Simulation summary

Calculations on ullmannite-type IrSbSe (P213) with r2SCAN meta-GGA yield a ΔHf of -0.54 eV atom⁻¹.
Calculations on Sc₃TiCu₄ (P4/mmm, no. 123) with r2SCAN meta-GGA yield a ΔHf of -0.23 eV atom⁻¹.
With HISS, we obtain for NbPt₃ (Pm-3m, no. 221) a near-Fermi-level density of states (DOS, window half-width ≈ 0.4 eV) of 0.895 states/eV per atom and a maximum zone-centre phonon frequency ω_max of the modelled cell of 174.1 cm-1.
With PET-MAD-S 1.6 (machine-learned potential), we obtain for strontium orthogermanate (I4/mmm, no. 139) (+0.5% (001) biaxial strain) an elastic strain energy of 0.433 meV per atom and an avg. in-plane stress (+ = tension) of 1.054 GPa.
With r2SCAN meta-GGA, we obtain for RbKNaTiOF₅ (Imm2, no. 44) an average distance from Rb to its 12 nearest neighbors of 2.972 Å.
Calculations on Li₂Cd₂PAs (R3m, no. 160) with DFT-LDA yield a calculated band gap Eg of 0.35 eV.
Calculations on NaAg₅Po₂F₂ (I4/mmm, no. 139) with HSE06 hybrid DFT yield a calculated band gap Eg of 0.00 eV.
With HSE06 hybrid DFT, we obtain for LiAg₃TiSeS₃ (R3m, no. 160) a calculated band gap Eg of 2.34 eV.
Calculations on Li₂BaSrP₂ (P-3m1, no. 164) with DFT (PBEsol) yield a ΔHf of -0.98 eV atom⁻¹.
With DFT-LDA, we obtain for Hf₂VSe₄Te₂ (P3m1, no. 156) a magnetic moment per atom of 0.13 μ_B/atom.
Calculations on Zr3TaC (Pm-3m) with HISS yield a mean atomic volume of 18.8 Å³/atom.
Calculations on Pt6AgSb (Fm-3m) with DFT-LDA yield a calculated band gap Eg of 0.00 eV.
Calculations on FeNi2CuN (P4/mmm) with HSE06 hybrid DFT yield a magnetic moment per atom of 0.83 μ_B/atom.
Calculations on K2TeBr4I2 (I4/m) with DFT (PBEsol) yield an orientationally averaged effective hole mass (harmonic average) of 1.036 m0, a polycrystalline shear modulus in the Voigt-Reuss-Hill approximation of 5.30 GPa, an aggregate Young's modulus Y (VRH) of 13.76 GPa, a stiffness matrix element C11 of 16.65 GPa and a stiffness matrix element C12 of 5.10 GPa.
Calculations on ScPt₂Cd (I-4m2, no. 119) with r2SCAN+D3(BJ)-ATM+SOC yield a near-Fermi-level density of states (DOS, window half-width ≈ 0.2 eV) of 0.336 states/eV per atom and an average electron speed at the Fermi level of 5.657 10⁵ m/s.
With SOGGA, we obtain for YInTe2 (R-3m) a mean atomic volume of 31.3 Å³/atom.
With DFT (PBEsol), we obtain for Ag2CdGeSe4 (I-4) a ΔHf of -0.26 eV atom⁻¹.
Calculations on Mg₂ScPt₃ (P4/mmm, no. 123) with SG4 yield a frequency of the lowest Γ-point optical mode (negative values denote imaginary frequencies) of 85.00 cm-1.
With PET-MAD-S 1.6 (machine-learned potential), we obtain for LiSr₂CuBi₂ (P-6m2, no. 187) a polycrystalline shear modulus in the Voigt-Reuss-Hill approximation of 26.17 GPa, an aggregate Young's modulus Y (VRH) of 62.98 GPa, a stiffness matrix element C11 of 81.38 GPa, a stiffness matrix element C12 of 16.83 GPa, a stiffness matrix element C13 of 19.86 GPa and a stiffness matrix element C33 of 49.44 GPa.
With SevenNet-l3i5+D3(BJ) (machine-learned potential), we obtain for Ca2Al2Se5 (P-3m1) a frequency of the lowest Γ-point optical mode (negative values denote imaginary frequencies) of 40.98 cm-1.
With PET-OMAD-S (machine-learned potential), we obtain for Be2ZnHgS4 (P-42m) (-1% biaxial strain in the (001) plane) a frequency of the lowest Γ-point optical mode (negative values denote imaginary frequencies) of 68.13 cm-1.
Calculations on BaScSi (P4/nmm, no. 129) with mBEEF yield a near-Fermi-level density of states (DOS, window half-width ≈ 0.2 eV) of 0.939 states/eV per atom.
Calculations on Al₂B₄N₃P₃ (C222, no. 21) with DFT-LDA (remark: doubtful: the gap is so narrow that the bands may be inverted) yield a me* of 0.21 m0.
Calculations on Ag2CuVTe4 (P-42m) with HSE06 hybrid DFT yield a ΔHf of -0.29 eV atom⁻¹.